Computed values

Calculations on NbTaSi3C5 [P3m1] (6 GPa) with DFT-LDA yield an average volume per atom of 11 A^3/atom.
Calculations on NiAs-type ScTe [P63/mmc] (+1% uniaxial strain along [1-100]) with DFT (r2SCAN) yield an average volume per atom of 26 A^3/atom.
With hybrid DFT (HSE06), we obtain for AlMoTi2C2 [P6_3mc] a density of electronic states g(E) within roughly 0.4 eV on either side of the Fermi level of 0.258 states/eV per atom.
With WC, we obtain for 3C-SiC (-0.5% (111) biaxial strain) an E_strain of 1.094 meV atom⁻¹ and an average in-plane stress (tensile positive) of -3.032 GPa.
With WC, we obtain for Si7C [Pmm2] (under uniaxial strain of -0.8% in the [100] direction) an average volume per atom of 17 A^3/atom.
With PET-OMAD-S+D3(BJ) (machine-learned potential), we obtain for SrTiO3 [R-3] (-1.5% biaxial strain in the (10-10) plane) an E_strain of 3.554 meV atom⁻¹ and an average in-plane stress (tensile positive) of -3.083 GPa.
With hybrid DFT (HSE06), we obtain for GaIn2Cd3P3Se3 [Cm] an average volume per atom of 26 A^3/atom.
With r²SCAN+D3(BJ), we obtain for GeZr4S3Se7 [P3m1] an average volume per atom of 24 A^3/atom.